Within PBE+D3(BJ), HfTiF8 (hafnium titanium fluoride) (P2) is found to have a mean distance from the F site to its first shell of neighbours of 1.994 Å.